* SnInBiGeTe6 (R3), temperature: 300: r2SCAN+rVV10 max. principal κ_L (300 K, BTE, r2SCAN) 1.83 W/m·K, directionally averaged lattice thermal conductivity κ_l at 300 K for a monoisotopic composition (Peierls–Boltzmann equation, r2SCAN) 1.47 W/m·K, Γ_4ph/Γ_total of heat-carrying phonons at 300 K (r2SCAN, BTE) 7.0 %, phonon mean-free-path at a normalised accumulated thermal conductivity of 0.5 at 300 K (Peierls–Boltzmann equation, r²SCAN) 45.8 nm, r2SCAN phonon thermal conductivity in the a direction at 300 K from Boltzmann transport theory 1.83 W/m·K, r2SCAN lattice thermal conductivity κ_L in the b direction at 300 K from the phonon Boltzmann equation 1.83 W/m·K